1. amorphous HfO2 with 6.7 OH/nm², (cyclopentadienyl)tris(dimethylamido)hafnium adsorbed on a full inhibitor layer of isopropanol (bound by iPrOH + OH* → C3H7O* + H2O; 5.0 per nm²), lateral cell area 1.19 nm², under 10 Pa of gas: transition-state theory on rev-vdW-DF2//r2SCAN+rVV10 (remark: not checked against measurements; one patch of a glass that a learned potential made; with estimated vibrations) log10 θeq of the intact molecule at 250 °C, neglecting reactions -9.4
2. oxygen interstitial (O_i) in amorphous Ga-Zn oxide with Ga:Zn = 2:1, site that forms a peroxide in charge state 0, with one O bonded to Ga at 1.94 and 1.96 Å and the other to Ga at 1.89 Å and Zn at 2.33 Å: HSE06 (remark: a learned potential made the glass; not checked against measurements, and a related check on crystals missed; a single hole may be bound too weakly; one site in one model) (0/-1) acceptor level below the conduction band 1.71 eV, (-1/-2) double acceptor level below the conduction band 1.70 eV, (0/-1) acceptor level above the valence band 1.18 eV, (-1/-2) double acceptor level above the valence band 1.20 eV
3. oxygen vacancy (V_O) in the vicinity of the Si4O5N2/Si(001) interface, 4.7 Å into the amorphous Si4O5N2 from interface 1, total charge +1, reaction: among the atoms of Si-H-Si, a step that breaks Si-H and forms N-H: HISS (remark: one path at one site in one model; a more direct path may be much lower; not checked against measurements) forward activation energy 3.41 eV
4. 2-atom Co nanocluster on the Si(100)-(2×1) surface whose dimer atoms are each terminated by one H, most stable isomer identified, with any surface reaction: r2SCAN+rVV10 (remark: this method missed its lab check; an atom lies within the surface; it reacts with the surface, and a lower structure may well be missing; the reference is hcp Co, though this method puts fcc lower) E_form per atom (vs. bulk metal) 1.37 eV
5. interface model of monoclinic HfO2(001) on a-SiO2, Hf atom (bonded to 7 O at 1.93 to 2.63 Å and 1 H at 1.96 Å; bonded to the added H; 1.3 Å into the monoclinic HfO2 from the interface) at interstitial H (charge -1; 1.2 Å into the monoclinic HfO2 from the interface) in a stack: PBEsol ΔSCF on HSE06 geometries (remark: atoms' shifts narrowly missed their lab check; one small model of the interface; the frozen core made Hf's shifts 21% too large in test molecules) Hf 4f core-electron binding energy (CEBE) minus its mean inside the monoclinic HfO2 without the defect -0.68 eV, initial-state component of the Hf 4f CLS vs. the mean line in the interior of pristine m-HfO2 -0.72 eV, final-state relaxation contribution to the Hf 4f BE shift relative to the average for atoms inside pristine monoclinic HfO2 0.04 eV
6. an extra Y atom in amorphous Si4O5N2, charge +3, Fermi level at mid-gap, mean over cells' lowest sites: HSE06 on r2SCAN geometries (remark: not checked against measurements; a learned potential made the glass) solution energy relative to an isolated Y atom -3.45 eV
7. low-density amorphous InGaZnO4 (4.75 g/cm³), O atom (bonded to 2 Ga and 1 Zn; 2.58 Å from the defect) at an O vacancy (charge +2; the missing O was bonded to 2 In and 1 Ga; nearest metals In at 2.2 Å, Ga at 2.3 Å, Zn at 2.8 Å and In at 3.3 Å): LAK on r2SCAN geometries (remark: such values missed their lab check; a learned potential made the glass; includes a lasting rearrangement of the glass) ¹⁷O NMR quadrupolar coupling parameter C_Q 4.96 MHz
8. Ru(0001) slab carrying adsorbed Ru(cyclo[CCH2CH2CHCHCH2CH2CH]): rev-vdW-DF2 shortest adsorbate-surface Ru-Ru bond length 2.40 Å, nearest-neighbour C_ads–Ru_surf distance 2.08 Å, nearest-neighbour H_ads–Ru_surf distance 1.99 Å, longest Ru–C bond in the adsorbed species 2.26 Å, longest carbon-carbon bond length in the adsorbate 1.56 Å, d(C–H) in the adsorbate 1.17 Å
9. GaN, Hf at the Ga position (HfGa), q = +1, defect density 1×10²⁰ cm⁻³, without phonon-carrier scattering: PBEsol (partly with r2SCAN force constants) + T-matrix and Boltzmann transport (remark: the same calculation in r2SCAN missed its lab check on dopants that give free carriers; the defect's scattering is probably a little low; from a small supercell, whose images affect the defect strongly) average inverse phonon lifetime due to defects at 1 THz 0.22 ns⁻¹, average inverse phonon lifetime due to defects at 1.5 THz 1.4 ns⁻¹, average inverse phonon lifetime due to defects at 2 THz 7.1 ns⁻¹, average inverse phonon lifetime due to defects at 3 THz 130 ns⁻¹, average inverse phonon lifetime due to defects at 4 THz 66 ns⁻¹, average inverse phonon lifetime due to defects at 6 THz 32 ns⁻¹
10. cubic Ir (space group Fm-3m), migration of a substitutional Mo impurity atom into a neighboring V_Ir, hop length 2.72 Å, hop vector (0, 0.5, 0.5) in units of the lattice vectors a, b, c: r2SCAN (remark: not checked against measurements; not relaxed in its magnetic state) migration energy Em 2.87 eV
11. orthorhombic Rh2Si (space group Pnma), (101) slab, outer planes as cut: Rh/Rh/Si/Rh at depths of 0.0/0.2/0.5/0.8 Å, axes: 5.5 × 3.9 × 7.4 Å: optB88-vdW//rev-vdW-DF2 (remark: not checked against measurements) specific surface energy (at mid-range chemical potentials) 2.57 J m-2
12. gaseous MoCl3(NEtMe)⁻, quartet, anion of: trichloro(ethylmethylamido)molybdenum: B2GP-PLYP-D3(BJ)//ωB97X-D3(BJ) doublet-state electronic energy with respect to the quartet state 0.46 eV
13. amorphous 1:3:6 indium-gallium-zinc oxide, Ga atom (neighbours O at 1.84, 1.84, 1.86 and 1.90 Å; nearest metal Ga at 3.05 Å), quenched, defect-free, sample ID 3: LAK ΔSCF on r2SCAN geometries (remark: not checked against measurements; a learned potential made the glass) Ga 2p core-level binding energy shift relative to the Ga average in the defect-free film -0.13 eV
14. scission of the Si-N bond of Si(NH2)3-NHSi(NH2)3 (a Si3N4 model cluster) by HF2⁻ in aqueous solution, 3 extra explicit H2O, [etchant] = 1 M, associative pathway: ωB97M-V/C-PCM//B3LYP-D4 (remark: this method missed its lab check) TS4 Gibbs energy ΔG referenced to the separate reactants at 25 °C (Si–N bond rupture) 29.8 kJ/mol, Gibbs free energy of the product complex relative to the separated reactants at 25 °C -38.9 kJ/mol
15. wurtzite GaN co-doped with Li (4.17% of cation sites) and Ti (8.33% of cation sites), 0 GPa, Ga42Ti4Li2N48 quasirandom supercell, single configuration, one polar domain: LDA (remark: not checked against measurements) elastic stiffness C11 330 GPa, elastic stiffness C12 133 GPa, elastic stiffness C13 106 GPa, elastic stiffness C33 357 GPa, elastic stiffness C44 86 GPa
16. gas-phase silylation Al(CH3CH(CH3)O)(CH3)2 + Si2H6 → Al(SiH3)(CH3)2 + SiH3OCH(CH3)2: ωB97M-V//ωB97X-D3(BJ) Eckart tunneling correction factor for the highest transition state at 100 °C 1, Eckart tunneling correction factor for the highest transition state at 200 °C 1, Eckart tunneling correction factor for the highest transition state at 300 °C 1, Eckart tunneling correction factor for the highest transition state at 400 °C 1